Computed values

| compound | system | theory | remark | result |
|---|---|---|---|---|
| Al on In's site near the interface of amorphous Al2O3 on amorphous In3GaZn2O8 | 2.3 Å into the amorphous In3GaZn2O8 from interface 1 | HSE06 | one site in one model; this method missed its lab check | transition level above valence band of amorphous In3GaZn2O8 (+2/0) 1.02 eV |
| gas-phase ion-pair formation e⁻ + nBuSH → nPr⁺ (rearranged) + CH2SH⁻ + e⁻ | parent molecule: 1-butanethiol | CCSD(T)//ωB97X-D3(BJ) | not checked against measurements | thermochemical threshold energy at 0 K 10.24 eV |
| bimolecular gas-phase exchange TaI5 + SiH2Cl2 → TaHI4 + SiHCl2I | - | CCSD(T)//ωB97X-D3(BJ) | not checked against measurements | reaction enthalpy at 298 K 27.9 kJ/mol |
| gas-phase electron-impact dissociative ionization e + FSO3H → HOSFO⁺ + O + 2e | parent molecule: fluorosulfonic acid | r2SCAN-D4//ωB97X-D3(BJ) | not checked against measurements | thermochemical threshold energy at 0 K 15.38 eV |
| gas-phase ion-pair formation e⁻ + ScCl3(OMe2) → ScCl3⁻ + Me2O⁺ + e⁻ | - | B2GP-PLYP-D3(BJ)//ωB97X-D3(BJ) | not checked against measurements | thermochemical threshold energy at 0 K 9.63 eV |
| amorphous SiO2 dried to 1.4 free OH per nm², with strained Si atoms exposed | full inhibitor layer of (dimethylamino)trimethylsilane (bound by SiMe3(NMe2) → SiC3H9* + C2H6N*, opening a bond of the surface), inhibitor coverage 0.7 nm⁻² (molecules), 1.45 nm² cell | r2SCAN+rVV10 | one more molecule would fit; one patch of a glass that a learned potential made; the slab has a lower form | mean length of the Si-O bonds to the surface 1.65 Å; mean Bader charge of a molecule's largest adsorbed fragment 0.88 e; change in the cell's dipole moment from the uninhibited surface (positive if its positive end points outward) 0.46 e Å |
| a shorted capacitor of polar (Pca21) Hf0.5Zr0.5O2 (001) between Ti-ended TiN(111) electrodes | 8 cation planes thick, ordered alloy, rock-salt TiN strained to fit the film, abrupt single-domain model, polarization counted from cubic fluorite, with 1/6 O added for each outermost cation at its top interface, polarized toward the top interface | PBEsol on r2SCAN+rVV10 geometries | not checked against measurements; the reference film became distorted at an interface; includes any change in the interface's reconstruction | energy change from the stoichiometric interface (relative to O2 at 0 K, uncorrected) -5.16 eV per O added |
| gas-phase electron-impact dissociative ionization e + WF4Cl2 → WF3Cl2⁺ + F + 2e | - | r2SCAN-D4//ωB97X-D3(BJ) | not checked against measurements | thermochemical threshold energy at 0 K 13.21 eV |